- ferroelectric lithium niobate in R3c, Pt substitutional on Li (Pt(Li)), 1/14 substitution: r²SCAN lattice parameter a 5.162 angstrom, unit cell dimension c 13.94 angstrom, average distance from the dopant site to its 6 nearest neighbors 2.325 angstrom, lattice volume change on a per-atom basis 1.367 %
- chalcopyrite magnesium silicon phosphide, Mo substitutional on Si (Mo(Si)), 1/16 substitution: HSE lattice parameter a 5.717 angstrom, unit cell dimension c 10.26 angstrom, average distance from the dopant site to its 4 nearest neighbors 2.345 angstrom, lattice volume change on a per-atom basis 0.732 %
- HfWSi (hafnium tungsten silicide) in Pnma, Li substitutional on W (Li(W)), 1/8 substitution: r²SCAN lattice parameter a 6.862 angstrom, unit-cell parameter b 3.525 angstrom, unit cell dimension c 8.141 angstrom, average distance from the dopant site to its 6 nearest neighbors 2.612 angstrom, lattice volume change on a per-atom basis -0.180 %
- Ta4N5 (tantalum nitride) in I4/m, Ca substitutional on Ta (Ca(Ta)), 25% Ca doping: r²SCAN lattice parameter a 7.322 angstrom, unit cell dimension c 4.286 angstrom, average distance from the dopant site to its 6 nearest neighbors 2.352 angstrom, lattice volume change on a per-atom basis 14.29 %
- IrCoCuSi in F-43m, Pd substituting for Cu, 1 in 8: r²SCAN lattice parameter a 5.748 angstrom, average distance from the dopant site to its 8 nearest neighbors 2.551 angstrom, lattice volume change on a per-atom basis 1.334 %
- TiIr2Ga in P4/mmm, Hf substituting for Ti, 1 in 8: r²SCAN lattice parameter a 4.095 angstrom, unit cell dimension c 3.465 angstrom, average distance from the dopant site to its 12 nearest neighbors 2.800 angstrom, lattice volume change on a per-atom basis 1.099 %
- 4H-germanium, substitutional Zn (Zn(Ge)) (site 2 of 2), 1/32 substitution: r²SCAN lattice parameter a 3.988 angstrom, unit cell dimension c 13.23 angstrom, average distance from the dopant site to its 4 nearest neighbors 2.428 angstrom, lattice volume change on a per-atom basis -0.104 %
- ScNbSi in P4/nmm: r²SCAN lattice parameter a 3.895 angstrom, unit cell dimension c 7.349 angstrom, density ρ 4.942 g/cm³, nearest-neighbor distance averaged over all atoms 2.763 angstrom, separation of the closest pair of atoms 2.725 angstrom